{"compound": "PdSiSe3", "space_group": "#12", "method": "r2SCAN + SOC", "valence spin splitting [meV]": 0.00, "valence spin splitting coefficient α [eV Å]": 0.00, "conduction spin splitting [meV]": 0.00, "conduction spin splitting coefficient α [eV Å]": 0.00}